DFT results

Si in Fd-3m, no. 227, substitutional V on the Si site at a perfect screw dislocation, Burgers vector 1/2⟨110⟩, line along ⟨110⟩, core structure: glide set, reconstructed with a double period, one defect per 15.4 Å of line
functional: r²SCAN
remark: this method missed its lab check
segregation energy to the dislocation for charge state -1, sign chosen so that positive means attraction: 0.94 eV
segregation energy to the dislocation for charge state 0, sign chosen so that positive means attraction: 1.14 eV

GaAs in F-43m, no. 216, substitutional Au on the Ga site at the Ga-core vacancy-type Frank partial, b = 1/3⟨111⟩, line direction ⟨110⟩, stacking fault on (111), lowest-energy core structure found, one defect per 16.0 Å of dislocation line
functional: r²SCAN
remark: this method missed its lab check in Si
defect–dislocation interaction energy, attraction counted as positive, Fermi energy 0.09 eV above the valence band edge: 1.94 eV
defect–dislocation interaction energy, attraction counted as positive, Fermi energy 0.85 eV above the valence band edge: 1.26 eV

GaP in F-43m, Ni on Ga's site at the Ga core of the 30° Shockley partial, Burgers vector 1/6⟨112⟩, line along ⟨110⟩, glide plane (111), core structure: glide set, with its core atoms paired along the line, one defect per 15.4 Å of line
functional: dielectric-dependent r2SCAN hybrid on r2SCAN geometries
remark: the same calculation in r2SCAN missed its lab check in Si
dislocation binding energy with the Fermi level at the middle of the band gap, positive if attractive, defect charge -1 in the bulk and 0 at the dislocation core: 0.32 eV

InP in F-43m, no. 216, Si_In substitutional defect in the In core of a pure-edge Lomer dislocation, Burgers vector 1/2⟨110⟩, line along ⟨110⟩, glide plane (001), core structure: 5/7 ring, one defect per 16.7 Å of line
functional: r²SCAN
remark: this method missed its lab check in Si; includes the potential of a charged line, which depends on the cell; the crystal between the cell's cores is strongly sheared
segregation energy to the dislocation for charge state +1, sign chosen so that positive means attraction: 1.44 eV

SiC in F-43m, no. 216, titanium on the silicon sublattice at the C-core 30° Shockley partial dislocation, Burgers vector 1/6⟨112⟩, line along ⟨110⟩, glide plane (111), core structure: glide set, with its core atoms paired along the line, one defect per 12.3 Å of line
functional: HSE06 on r2SCAN geometries
remark: the same calculation in r2SCAN missed its lab check in Si
defect–dislocation interaction energy, attraction counted as positive, Fermi energy 0.53 eV above the valence band edge: 0.75 eV
defect–dislocation interaction energy, attraction counted as positive, Fermi energy 2.23 eV above the valence band edge: 0.75 eV

Ge in Fd-3m, no. 227, substitutional Fe on the Ge site at a perfect screw dislocation, Burgers vector 1/2⟨110⟩, line along ⟨110⟩, core structure: glide set, reconstructed with a double period, one defect per 16.1 Å of line
functional: r²SCAN
remark: this method missed its lab check in Si; the clean dislocation would itself be charged
segregation energy to the dislocation for charge state -1, sign chosen so that positive means attraction: 0.77 eV

BAs in F-43m, N on As's site at the B core of the 30° Shockley partial, Burgers vector 1/6⟨112⟩, line along ⟨110⟩, glide plane (111), core structure: glide set, with its core atoms paired along the line, one defect per 13.5 Å of line
functional: r²SCAN
remark: this method missed its lab check in Si
defect–dislocation interaction energy, attraction counted as positive, Fermi energy 0.11 eV above the valence band edge: 0.73 eV
defect–dislocation interaction energy, attraction counted as positive, Fermi energy 0.7 eV above the valence band edge: 0.73 eV